Computed values

Formula & Symmetry & Case & Theory & E_f [eV] \\
\hline
Zn2CdS2Se & I-4m2 & Cu_{i}⁰ defect, vs. pure elements, 30 atoms/cell & PET-MAD-S 1.6 (machine-learned potential) & 1.51 \\